IrF6 adsorbed on Ir(211) / rev-vdW-DF2 (remark: this method missed its lab check; some starts fell apart, so it may be short-lived) / adsorption energy, with more negative values meaning stronger binding -2.92 eV / formation energy, ΔE_form, using solid Ir, HF gas and H2 gas as references 3.07 eV
amorphous SiO2 with 4.1 F per nm², reaction SiMe3(NMe2) → SiMe3* + NMe2* (opening one of the surface's Si-O bonds; SiMe3(NMe2) = (dimethylamino)trimethylsilane), 1.45 nm² cell / r2SCAN+rVV10 (remark: not checked against measurements; one patch of a glass that a learned potential made; the slab has a lower form) / reaction energy with the products still adsorbed and the surface annealed, referenced to the separated reactants -1.21 eV
N3 Ta4 in I4/mmm, Ru dissolved, chemically ordered phase, element-rich limits from the elemental references or spontaneous vacancies, no competing phases considered / optB86b-vdW on r2SCAN geometries (remark: the same calculation in r2SCAN missed its lab check) / equilibrium activation energy Q for diffusion via Ta vacancies in the Ta-rich limit, measured from its lowest-energy site 4.29 eV / Q (V_Ta mechanism, equilibrium, N-rich, from the most stable site) 3.49 eV
gas-phase ion-pair formation e⁻ + Zn(OMe) → Zn⁺ + OCH3⁻ + e⁻ / PBE0-D3(BJ)//ωB97X-D3(BJ) (remark: not checked against measurements) / thermodynamic threshold (T = 0 K) 9.00 eV
N1 Ta1 in P-6m2, WC-type phase, compressed in the [0001] direction under uniaxial stress conditions / DFT (r2SCAN) (remark: past the first instability in r2SCAN) / ΔV/V_0 at a compressive strain of 22% -12.0 % / ΔV/V_0 at a compressive strain of 24% -12.5 % / ΔV/V_0 at a compressive strain of 25% -11.5 % / ΔV/V_0 at a compressive strain of 25.5% -10.7 % / ΔV/V_0 at a compressive strain of 26% -8.8 %
C1 W1 in P-6m2, O diffusing interstitially, H2O/H2 atmosphere with 1 bar of each gas, along the fastest direction [001], extrapolated from the dilute regime assuming no compound forms / r2SCAN + harmonic transition-state theory (remark: not checked against measurements; a lower path may have been missed) / log10 permeability in atoms/(m·s) at 100 °C -77.0 / log10 permeability in atoms/(m·s) at 400 °C -33.4 / log10 permeability in atoms/(m·s) at 800 °C -13.1
*SiH3OCH(CH2N(CH3)2)(CH3) dissociation to *dmap + *SiH3 on the Si termination of NiSi2(111), dmap: 1-dimethylamino-2-propoxide / RPBE//rev-vdW-DF2 (remark: not checked against measurements) / ΔE_rxn (species adsorbed separately) -0.94 eV
low-density a-InGaZnO4 model with ρ = 5.53 g·cm⁻³, Ga atom (with a share of the trapped electrons; neighbours O at 1.84, 1.85 and 1.89 Å; nearest metal Zn at 2.57 Å; 1.68 Å from the defect) at an O vacancy (charge 0; the missing O was bonded to 1 In, 1 Ga and 1 Zn; nearest metals Zn at 1.4 Å, Ga at 1.7 Å, In at 1.9 Å, Zn at 2.8 Å and Zn at 3.4 Å) / DFT (r2SCAN) (remark: such values missed their lab check; a learned potential made the glass) / nuclear quadrupole coupling constant C_Q of ⁷¹Ga 21.1 MHz / electric field gradient asymmetry parameter 0.28
reaction SiF2(CH2SiH3)2 + H2O → SiH3(CH3) + SiF2(OH)(CH2SiH3) in aqueous solution, 1 M in pure H2O, no dissociation, no explicit solvent waters / r2SCAN-D4/SMD//B3LYP-D4 (remark: checked against only a few measurements) / Δ_rG(25 °C) -97.6 kJ/mol
Ta in Im-3m, freestanding 1.17 nm (110) film, slab of 5 atomic layers, ordered N adlayer (6.5 atoms/nm²) on the top surface, 300 K, transport along [001] / PBEsol on rescaled r2SCAN geometries (remark: not checked against measurements) / G_ball/W 21.2 G₀/nm / specific ballistic conductance G_b/A 1.42 ×10¹⁵ S/m² / per-area ballistic conductance ratio (G/A)/(G/A)_bulk 0.766 / σ/σ_bulk (same constant τ) 0.591 / ballistic conductance relative to the clean film along the same crystal direction 0.846
the reaction Al(CH3CH(CH2)CH3)3* + CoCl2* → Al(CH3CH(CH2)CH3)3Cl* + CoCl* on Al/Co-terminated CoAl(110) / r2SCAN+rVV10//rev-vdW-DF2 (remark: this method puts whole depositions too far uphill; the energy of spin polarization is rev-vdW-DF2's; the program warned about an electronic state; the slab's lower magnetic state isn't used) / ΔE_rxn (species adsorbed separately) 0.28 eV
a-InZnO (In:Zn = 1:5), Zn atom (bonded to 4 O; 3.36 Å from the defect) at an O vacancy (charge +2; the missing O was bonded to 4 Zn; nearest metals Zn at 2.0 Å, Zn at 2.4 Å, Zn at 2.4 Å, Zn at 2.5 Å and Zn at 3.2 Å) / DFT (r2SCAN) (remark: such values missed their lab check; a learned potential made the glass; includes a lasting rearrangement of the glass) / ⁶⁷Zn quadrupole coupling constant (C_Q) 25.4 MHz / electric field gradient asymmetry parameter 0.21
interstitial O in amorphous In-Ga-Zn oxide (In:Ga:Zn = 4:1:1), at a site where it rests at charge 0 as a peroxide ion, with O bonded to In at 2.21 Å, In at 2.24 Å, and O bonded to In at 2.16 Å, In at 2.19 Å, In at 2.36 Å / HISS (remark: a learned potential made the glass; not checked against measurements, and a related check on crystals missed; a single hole may be bound too weakly; one site in one model; includes a lasting rearrangement of the glass) / effective electron correlation energy (U) -0.86 eV
zinc blende ZnO with Be on 16.7% of the cation sites, stress-free, one quasi-random Zn40Be8O48 cell / r2SCAN+rVV10 (remark: not checked against measurements) / unit-cell parameter a 4.407 angstrom
diamond cubic Si in Fd-3m, Al on Si's site next to Ga on Si's site, charge -1, spin 1/2, about C3v symmetry, nucleus: Si with 4 Si at 2.35 to 2.36 Å, 3.71 Å from the atom with the most spin, mean of 3 alike / PBEsol on HSE06 geometries / net unpaired spin inside the atomic Voronoi polyhedron 0.031 electrons
atomic Hf adsorbed on Hf/N-terminated HfN(100) / rev-vdW-DF2 (remark: this method missed its lab check; the program warned about an electronic state) / ΔE_form vs. Hf(s) 2.29 eV